According to DFT (PBE), CO2 (P63/mmc) (remark: doubtful) has a harmonic mean of the directional hole effective masses of 1.138 mₑ.
At the DFT (PBE) level, ZrTiO4 (Cmmm, no. 65) shows a harmonic mean of the directional hole effective masses of 2.113 mₑ.
At the DFT (PBE) level, a nanosheet of Bi4SeTe5 (uniaxial strain of +1% parallel to the shortest primitive vector) (remark: doubtful) shows a harmonic mean of the directional hole effective masses of 0.729 mₑ.
At the r2SCAN meta-GGA level, In2BN3 (P3m1) shows a harmonic mean of the directional hole effective masses of 0.264 mₑ.
At the DFT (PBE) level, Ta3NbO10 (Amm2, no. 38) ([100] axis strained uniaxially by +1%) (remark: doubtful) shows a harmonic mean of the directional hole effective masses of 7.881 mₑ.
According to DFT (PBEsol), Pb2TiZrO6 (P4/mmm) has a harmonic mean of the directional hole effective masses of 0.424 mₑ.
According to DFT (PBE), Na3Cl2Br (Immm, no. 71) (remark: doubtful) has a harmonic mean of the directional hole effective masses of 1.367 mₑ.
According to DFT (PBE), HgZn4Se4Te (Imm2, no. 44) (biaxially strained by -1.2% in the (001) plane) has a harmonic mean of the directional hole effective masses of 0.119 mₑ, an energy difference ΔE with respect to the unstrained lattice of 1.596 meV/atom and an average of the two in-plane principal stresses (tension taken as positive) of -0.772 GPa.
At the DFT (PBE) level, MgZn7O8 (Pm, no. 6) ([001] axis strained uniaxially by -1.5%) shows a harmonic mean of the directional hole effective masses of 0.557 mₑ, an energy difference ΔE with respect to the unstrained lattice of 1.007 meV/atom and a uniaxial normal stress (compression negative) of -1.742 GPa.
At the PBE+D3(BJ) level, Al5P3As2 (R3m, no. 160) (biaxially strained by +4.5% in the (0001) plane) shows a harmonic mean of the directional hole effective masses of 0.287 mₑ.
According to DFT (PBEsol), Al2PAs (Cm, no. 8) (under an applied pressure of 1.5 GPa) has a harmonic mean of the directional hole effective masses of 0.295 mₑ.
According to DFT (PBEsol), TaVO5 (P21/m) (at 1.5 GPa) has a harmonic mean of the directional hole effective masses of 2.551 mₑ.
According to r²SCAN+D3(BJ), SbSBr (Pnma, no. 62) (biaxially strained by +2.4% in the (100) plane) has a harmonic mean of the directional hole effective masses of 0.820 mₑ.
According to optB86b-vdW, MgAl2SnO6 (R32) (at 12 GPa) has a harmonic mean of the directional hole effective masses of 0.716 mₑ.
At the WC level, SrLaGaO4 (I4mm) (+2% uniaxial strain along [110], other dimensions held) (remark: doubtful) shows a harmonic mean of the directional hole effective masses of 2.411 mₑ.
At the rev-vdW-DF2 level, ScHO2 (Cmc21, no. 36) (under an applied pressure of 6 GPa) (remark: doubtful) shows a harmonic mean of the directional hole effective masses of 1.056 mₑ.